Calculated properties

## Ru(0001) (clean surface), reaction HfCl4 → HfCl3* + Cl* at a full inhibitor layer of thiophene (bound by thiophene → C4H4S*; 2.5 per nm²), 1.57 nm² cell
r2SCAN+rVV10 results
remark: an unconfirmed saddle
net Bader charge of the reacting Hf atom at the TS: 2.25 e
net Bader charge of the reacting Cl atom at the TS: -0.58 e